r2SCAN+rVV10 predicts that OsRuTe4(102) surface [P2_12_12, #18] has an ionization potential (IP) of 4.76 eV.
r2SCAN predicts that CuN3Si2(100) surface [Cmc2_1, #36] has an ionization potential (IP) of 5.56 eV.
r2SCAN+rVV10 gives Al3Te6Y(3-1-21) surface [P-31c, #163] an ionization potential (IP) of 5.77 eV.
r2SCAN predicts that the (310) surface of Si2BC2P [Cmc21] has an ionization potential (IP) of 5.23 eV.